Calculated properties

Ba3Sb2O in Pbam, sulfur-on-oxygen substitution, in the growth that favours it most / r2SCAN+rVV10 with HSE06 band edges / formation energy with the Fermi level at midgap: 0.30 eV
NaCrSe2 in R-3m / r2SCAN + SOC / m_orb(Cr) for M ∥ c: 0.003 Bohr magnetons / m_orb(Se) for M ∥ c: 0.005 Bohr magnetons / m_orb(Cr) for M ∥ a: -0.001 Bohr magnetons
PdP2 (palladium phosphide) in C2/c / HSE06 + SOC / σ/τ at zero doping and T = 600 K: 0.0011 ×10¹⁸ per Ω m s / σ/τ at zero doping and T = 900 K: 0.048 ×10¹⁸ per Ω m s
Ni14RhAu in Amm2 / DFT-r2SCAN / asymmetry parameter η of the Rh EFG tensor: 0.86 / zz component of the Au electric-field-gradient tensor in its principal axis system: -8.81 ×10²¹ V/m² / asymmetry parameter η of the Au EFG tensor: 0.43 / Au quadrupolar coupling constant CQ (absolute value): 116 MHz / highest-frequency Au NQR line: 60.0 MHz